DFT results

The C_O-K_i complex in alpha-quartz silicon(IV) oxide in P3221, #154 (net spin 1 μB at charge 0 and 0 μB at charge -1) was studied in HISS (remark: such values missed their lab check), where its relaxation energy (charge 0, from the geometry of charge -1) equals 1.23 eV, its Huang Rhys factor (charge 0, from the geometry of charge -1) equals 20, its effective phonon energy (charge 0, along the 0/-1 configuration coordinate) equals 52 meV, its relaxation energy (charge -1, from the geometry of charge 0) equals 1.25 eV, its Huang Rhys factor (charge -1, from the geometry of charge 0) equals 19 and its effective phonon energy (charge -1, along the 0/-1 configuration coordinate) equals 56 meV.